At the SCAN level, Sn$_2$InAlBa$_4$As$_2$ (Pm, #6) (remark: doubtful: it includes the strain energy of another functional's geometry) shows an energy of mixing from Ba2AlSnAs and Ba2InSnAs in the P21/m structure of 2.567 meV/atom.